According to DFT-r2SCAN, Pb4Sn2SeSTe4 [Cm] (remark: doubtful: the cell and its end members may not have kept one structure) has an excess enthalpy over a mechanical mixture of Cm Pb2SnSeTe2 and Cm Pb2SnSTe2 of 0.956 meV atom⁻¹.